compound & method & remark & thermodynamic threshold (T = 0 K) [eV] \\
\hline
the gas-phase dissociative ionization e⁻ + SeCl(OiPr) → SeCl⁺ + OiPr + 2 e⁻ & B2GP-PLYP-D3(BJ)//ωB97X-D3(BJ) & not checked against measurements & 11.71 \\